Simulation summary

| Formula | Symmetry | Functional | Result |
|---|---|---|---|
| Rb3NpGe2O8 | C2/m | r2SCAN+U | mean Bader basin volume (Rb) 25.3 Å³; mean Bader basin volume (Np) 15.3 Å³; mean Bader basin volume (Ge) 8.1 Å³; mean Bader basin volume (O) 16.9 Å³ |
| triclinic C14H9IN2 | P-1 | r2SCAN+rVV10 | mean Bader basin volume (C) 10.6 Å³; mean Bader basin volume (H) 6.2 Å³; mean Bader basin volume (N) 19.6 Å³; mean Bader basin volume (I) 45.0 Å³ |
| trigonal ordered Rb0.5K1.5CrO4 | P-3m1 | r2SCAN | mean Bader basin volume (Rb) 25.9 Å³; mean Bader basin volume (K) 21.2 Å³; mean Bader basin volume (Cr) 7.3 Å³; mean Bader basin volume (O) 18.8 Å³ |
| AgCrTe2 | R3m | r2SCAN+rVV10 | mean Bader basin volume (Ag) 24.5 Å³; mean Bader basin volume (Cr) 12.3 Å³; mean Bader basin volume (Te) 33.3 Å³ |
| monoclinic LaMnF7 | P21/c | r2SCAN+U | mean Bader basin volume (La) 17.7 Å³; mean Bader basin volume (Mn) 6.2 Å³; mean Bader basin volume (F) 14.7 Å³ |
| rhombohedral YbCmO4 | R-3m | r2SCAN | mean Bader basin volume (Yb) 11.7 Å³; mean Bader basin volume (Cm) 14.2 Å³; mean Bader basin volume (O) 12.3 Å³ |
| tetragonal SrSbSe2F | P4/nmm | r2SCAN+rVV10 | mean Bader basin volume (Sr) 17.1 Å³; mean Bader basin volume (Sb) 23.6 Å³; mean Bader basin volume (Se) 32.5 Å³; mean Bader basin volume (F) 13.6 Å³ |
| monoclinic CsNp2Se6 | C2/m | r2SCAN+rVV10 | mean Bader basin volume (Cs) 39.3 Å³; mean Bader basin volume (Np) 20.2 Å³; mean Bader basin volume (Se) 32.0 Å³ |